Calculated properties

shorted FeCAP made of (111)-oriented Pca21 Hf$_{0.5}$Zr$_{0.5}$O$_{2}$ and Ru(0001) electrodes, 6 cation planes thick, ordered alloy, hcp Ru strained to fit the film, abrupt single-domain model, polarization counted from cubic fluorite, with 1/2 F added for each outermost cation at its top interface, polarized away from the top interface, planes counted from the interface that the polarization points away from by r²SCAN+rVV10 (remark: not checked against measurements) -> density of states at the Fermi level in cation plane 1 0.021 per eV per cation, density of states at the Fermi level in cation plane 2 0.0010 per eV per cation, density of states at the Fermi level in cation plane 3 6.4e-05 per eV per cation, density of states at the Fermi level in cation plane 4 0.00032 per eV per cation, density of states at the Fermi level in cation plane 5 0.0061 per eV per cation, density of states at the Fermi level in cation plane 6 0.13 per eV per cation
a shorted capacitor of polar (Pca21) Hf0.5Zr0.5O2 (111) between Pt(111) electrodes, 6 cation planes thick, ordered alloy, fcc Pt strained to fit the film, abrupt single-domain model, polarization counted from cubic fluorite, polarized from bottom to top, with one O vacancy just above cation plane 1 from the bottom (by its place in the cubic fluorite), on a site that is fourfold in the bulk, one per 45 Å², neutral cell, planes counted from the interface that the polarization points away from by r²SCAN+rVV10 (remark: not checked against measurements; an electrode reconstructed) -> density of states at the Fermi level in cation plane 1 0.039 per eV per cation, density of states at the Fermi level in cation plane 2 0.0021 per eV per cation, density of states at the Fermi level in cation plane 3 0.00012 per eV per cation, density of states at the Fermi level in cation plane 4 0.00015 per eV per cation, density of states at the Fermi level in cation plane 5 0.0027 per eV per cation, density of states at the Fermi level in cation plane 6 0.045 per eV per cation
wurtzite-phase Al$_{0.67}$Sc$_{0.33}$N(0001) layer between two aluminum (111) contacts held at the same potential, 12 cation layers thick, ordered alloy with zigzag minority-cation chains, fcc Al strained to match the film, abrupt interfaces, single domain, layers numbered from the interface the polarization points away from by r²SCAN+rVV10 (remark: not checked against measurements; an electrode reconstructed) -> density of states at the Fermi level in cation plane 1 0.030 per eV per cation, density of states at the Fermi level in cation plane 2 0.0038 per eV per cation, density of states at the Fermi level in cation plane 3 0.00053 per eV per cation, density of states at the Fermi level in cation plane 4 9.7e-05 per eV per cation, density of states at the Fermi level in cation plane 5 1.5e-05 per eV per cation, density of states at the Fermi level in cation plane 6 3.8e-06 per eV per cation
shorted FeCAP made of (001)-oriented Pca21 Hf$_{0.5}$Zr$_{0.5}$O$_{2}$ and W(110) electrodes, 8 cation planes thick, ordered alloy, bcc W strained to fit the film, abrupt single-domain model, polarization counted from cubic fluorite, planes counted from the interface that the polarization points away from by r²SCAN+rVV10 (remark: not checked against measurements) -> density of states at the Fermi level in cation plane 1 0.10 per eV per cation, density of states at the Fermi level in cation plane 2 0.0052 per eV per cation, density of states at the Fermi level in cation plane 3 0.00027 per eV per cation, density of states at the Fermi level in cation plane 4 2.1e-05 per eV per cation, density of states at the Fermi level in cation plane 5 5.2e-05 per eV per cation, density of states at the Fermi level in cation plane 6 0.00062 per eV per cation
wurtzite-phase AlN(0001) layer between two molybdenum (110) contacts held at the same potential, 6 cation planes thick, bcc Mo strained to fit the film, abrupt single-domain model, planes counted from the interface that the polarization points away from by r²SCAN+rVV10 (remark: not checked against measurements) -> density of states at the Fermi level in cation plane 1 0.0088 per eV per cation, density of states at the Fermi level in cation plane 2 0.00067 per eV per cation, density of states at the Fermi level in cation plane 3 0.00012 per eV per cation, density of states at the Fermi level in cation plane 4 0.00047 per eV per cation, density of states at the Fermi level in cation plane 5 0.0039 per eV per cation, density of states at the Fermi level in cation plane 6 0.023 per eV per cation
short-circuited TaC(111)/Hf$_{0.5}$Zr$_{0.5}$O$_{2}$(001)/TaC(111) capacitor with a polar Pca2_1 film and C-terminated electrodes, 8 cation planes thick, ordered alloy, rock-salt TaC strained to fit the film, single domain, polarization counted from cubic fluorite, planes counted from the interface that the polarization points away from by r²SCAN+rVV10 (remark: not checked against measurements; an electrode reconstructed; an interface reacted) -> density of states at the Fermi level in cation plane 1 0.036 per eV per cation, density of states at the Fermi level in cation plane 2 0.0019 per eV per cation, density of states at the Fermi level in cation plane 3 0.00013 per eV per cation, density of states at the Fermi level in cation plane 4 8.1e-06 per eV per cation, density of states at the Fermi level in cation plane 5 1.3e-05 per eV per cation, density of states at the Fermi level in cation plane 6 0.00017 per eV per cation
metal–ferroelectric–metal stack (P4mm BaTiO$_{3}$ (001) film, TiN (001) electrodes, short-circuited), 16 cation planes thick, ending in TiO2 below and BaO above, rock-salt TiN strained to fit the film, abrupt single-domain model, polarized away from the top interface, planes counted from the interface that the polarization points away from by r²SCAN+rVV10 (remark: not checked against measurements; the electrode is strained by up to 6.1%) -> density of states at the Fermi level in cation plane 1 0.018 per eV per cation, density of states at the Fermi level in cation plane 2 0.15 per eV per cation, density of states at the Fermi level in cation plane 3 0.0040 per eV per cation, density of states at the Fermi level in cation plane 4 0.56 per eV per cation, density of states at the Fermi level in cation plane 5 0.0060 per eV per cation, density of states at the Fermi level in cation plane 6 0.40 per eV per cation
shorted FeCAP made of (001)-oriented Pca21 Hf$_{0.5}$Zr$_{0.5}$O$_{2}$ and Mo(110) electrodes, 8 cation planes thick, ordered alloy, bcc Mo strained to fit the film, abrupt single-domain model, polarization counted from cubic fluorite, with 1/6 O removed for each outermost cation at its top interface, polarized toward the top interface, planes counted from the interface that the polarization points away from by r²SCAN+rVV10 (remark: not checked against measurements) -> density of states at the Fermi level in cation plane 1 0.096 per eV per cation, density of states at the Fermi level in cation plane 2 0.0058 per eV per cation, density of states at the Fermi level in cation plane 3 0.00030 per eV per cation, density of states at the Fermi level in cation plane 4 2.7e-05 per eV per cation, density of states at the Fermi level in cation plane 5 6e-05 per eV per cation, density of states at the Fermi level in cation plane 6 0.00073 per eV per cation
polar orthorhombic ZrO$_{2}$(111) thin film (space group Pca2_1) with nitrogen-terminated VN(111) top and bottom electrodes shorted together, film of 6 cation layers, rocksalt VN strained to the film lattice, monodomain with sharp interfaces, P relative to cubic fluorite, layers numbered from one interface to the other in the direction of P by r²SCAN+rVV10 (remark: not checked against measurements; the electrode is strained by up to 6.5%; an electrode reconstructed) -> density of states at the Fermi level in cation plane 1 0.0076 per eV per cation, density of states at the Fermi level in cation plane 2 0.00039 per eV per cation, density of states at the Fermi level in cation plane 3 2.7e-05 per eV per cation, density of states at the Fermi level in cation plane 4 0.00011 per eV per cation, density of states at the Fermi level in cation plane 5 0.0016 per eV per cation, density of states at the Fermi level in cation plane 6 0.040 per eV per cation
shorted FeCAP made of (001)-oriented Pca21 ZrO$_{2}$ and Ir(111) electrodes, 8 cation planes thick, fcc Ir strained to fit the film, abrupt single-domain model, polarization counted from cubic fluorite, planes counted from the interface that the polarization points away from by r²SCAN+rVV10 (remark: not checked against measurements; the electrode is strained by up to 6.2%) -> density of states at the Fermi level in cation plane 1 0.045 per eV per cation, density of states at the Fermi level in cation plane 2 0.0021 per eV per cation, density of states at the Fermi level in cation plane 3 0.00016 per eV per cation, density of states at the Fermi level in cation plane 4 1.1e-05 per eV per cation, density of states at the Fermi level in cation plane 5 2.6e-05 per eV per cation, density of states at the Fermi level in cation plane 6 0.00035 per eV per cation
(0001)-oriented wurtzite ZnO between short-circuited oxygen-terminated RuO$_{2}$(101) electrodes, 8 cation planes thick, rutile RuO2 strained to fit the film, abrupt single-domain model, planes counted from the interface that the polarization points away from by r²SCAN+rVV10 (remark: not checked against measurements) -> density of states at the Fermi level in cation plane 1 0.078 per eV per cation, density of states at the Fermi level in cation plane 2 0.011 per eV per cation, density of states at the Fermi level in cation plane 3 0.0011 per eV per cation, density of states at the Fermi level in cation plane 4 0.00022 per eV per cation, density of states at the Fermi level in cation plane 5 8.9e-05 per eV per cation, density of states at the Fermi level in cation plane 6 0.00025 per eV per cation
a shorted capacitor of polar (Pca21) HfO2 (001) between Ti-ended TiN(111) electrodes, 6 cation planes thick, rock-salt TiN strained to fit the film, abrupt single-domain model, polarization counted from cubic fluorite, planes counted from the interface that the polarization points away from by r²SCAN+rVV10 (remark: not checked against measurements) -> density of states at the Fermi level in cation plane 1 0.22 per eV per cation, density of states at the Fermi level in cation plane 2 0.010 per eV per cation, density of states at the Fermi level in cation plane 3 0.0013 per eV per cation, density of states at the Fermi level in cation plane 4 0.0016 per eV per cation, density of states at the Fermi level in cation plane 5 0.019 per eV per cation, density of states at the Fermi level in cation plane 6 0.29 per eV per cation
WN(0001)/w-AlN(0001)/WN(0001) junction in short circuit with N termination of both electrodes, monodomain film of 8 cation layers, abrupt interfaces, WN in the NiAs structure strained to match it, layer 1 at the tail of the polarization vector by r²SCAN+rVV10 (remark: not checked against measurements; an electrode reconstructed) -> density of states at the Fermi level in cation plane 1 0.0047 per eV per cation, density of states at the Fermi level in cation plane 2 0.0091 per eV per cation, density of states at the Fermi level in cation plane 3 0.0011 per eV per cation, density of states at the Fermi level in cation plane 4 0.00016 per eV per cation, density of states at the Fermi level in cation plane 5 0.00018 per eV per cation, density of states at the Fermi level in cation plane 6 0.00067 per eV per cation